Task: estimate the r²SCAN result for ZnCd3SeTe3 [P3m1, No. 156].
Answer: ΔH_f -0.59 eV per atom

Q: What does vdW-DF3-opt1 give for Cs3PSeS2 [Cc, No. 9] (remark: doubtful: it includes the strain energy of another functional's geometry)?
A: The ΔH_f is -1.06 eV per atom.

Q: What does LDA give for Sn4CdS5 [I4/mmm, No. 139] (remark: doubtful: it includes the strain energy of another functional's geometry)?
A: The ΔH_f is -0.64 eV per atom.

Q: What does LDA give for Cu2AgRbH4 [F-43m, No. 216]?
A: The ΔH_f is 0.16 eV per atom.

Q: What does PBEsol give for B2Al5As4Bi3 [R3m, No. 160]?
A: The ΔH_f is 0.16 eV per atom.

Q: What does r²SCAN+SOC give for PbTiScN [P-6m2, No. 187]?
A: The ΔH_f is -1.18 eV per atom.

Q: What does PBEsol give for PbPtSr [P213, No. 198]?
A: The ΔH_f is -0.55 eV per atom.

Q: What does BEEF-vdW give for ordered Y2Si2.5Ge0.5 [C2/m, No. 12] (remark: doubtful: it includes the strain energy of another functional's geometry)?
A: The ΔH_f is -0.67 eV per atom.

Task: estimate the PET-OMat-S+D3(BJ) (machine-learned potential) result for InHg2CuS4 [Cm, No. 8].
Answer: ΔH_f -0.35 eV per atom

Q: What does LDA give for LaCrC2 [Amm2]?
A: The ΔH_f is -0.08 eV per atom.

Task: estimate the SevenNet-l3i5 (machine-learned potential) result for Ag4Au [I4/m, No. 87].
Answer: ΔH_f -0.03 eV per atom

Q: What does RPA@r²SCAN give for Mg2C3 [C2/m]?
A: The ΔH_f is 0.08 eV per atom.
In experiments on Mg2C3 (Pnnm), the formation enthalpy is 79.5 kJ/mol (298 K).

Q: What does r²SCAN give for AuYO3 [R-3c, No. 167]?
A: The ΔH_f is -1.75 eV per atom.

Task: estimate the rev-vdW-DF2 result for Ru2CoAl4 [P4/mmm].
Answer: ΔH_f -0.53 eV per atom

Task: estimate the LDA result for Pt7Co2 [P-31m, No. 162].
Answer: ΔH_f -0.03 eV per atom

Q: What does WC give for ordered CdSe0.8Te0.2 [I4/mmm, No. 139] (remark: doubtful: it includes the strain energy of another functional's geometry)?
A: The ΔH_f is -0.41 eV per atom.